compound & theory & result \\
\hline
cubic ZnAl2O4(110)/tetragonal Ga2AsP(100) [zincblende (110)] interface & r2SCAN+rVV10 with HSE06 band edges & valence band offset ΔEv (positive if lower in Ga2AsP) -3.28 eV; conduction band offset ΔEc (positive if lower in Ga2AsP) 1.00 eV \\
rhombohedral Al2O3(11-23)/cubic MnS(100) interface, coincidence cell 2 & r2SCAN+rVV10 with HSE06 band edges & valence band offset ΔEv (positive if lower in MnS) -3.27 eV; conduction band offset ΔEc (positive if lower in MnS) 2.10 eV \\
monoclinic As2Te3(201)/cubic SnF3(100) interface & r2SCAN+rVV10 with HSE06 band edges & valence band offset ΔEv (positive if lower in SnF3) 2.41 eV; conduction band offset ΔEc (positive if lower in SnF3) -0.897 eV \\
cubic CaF2(110)/rhombohedral LaAlO3(10-14) interface & r2SCAN+rVV10 with HSE06 band edges & valence band offset ΔEv (positive if lower in LaAlO3) -2.84 eV; conduction band offset ΔEc (positive if lower in LaAlO3) 1.40 eV \\
cubic NaF(100)/tetragonal K2PdCl4(111) interface, coincidence cell 2 & r2SCAN+rVV10 with HSE06 band edges & valence band offset ΔEv (positive if lower in K2PdCl4) -2.01 eV; conduction band offset ΔEc (positive if lower in K2PdCl4) 3.78 eV \\
cubic LiCl(100)/cubic MgS(100) interface, coincidence cell 2 & r2SCAN+rVV10 with HSE06 band edges & valence band offset ΔEv (positive if lower in MgS) -2.30 eV; conduction band offset ΔEc (positive if lower in MgS) 1.76 eV \\
TiO2(101) [P4_2/mnm]/hexagonal MoS2(0001) interface & r2SCAN+rVV10 with HSE06 band edges & valence band offset ΔEv (positive if lower in MoS2) -1.48 eV; conduction band offset ΔEc (positive if lower in MoS2) 0.453 eV \\
tetragonal MgAs4(100)/cubic CdTe(110) interface & r2SCAN+rVV10 with HSE06 band edges & valence band offset ΔEv (positive if lower in CdTe) 0.168 eV; conduction band offset ΔEc (positive if lower in CdTe) 0.279 eV \\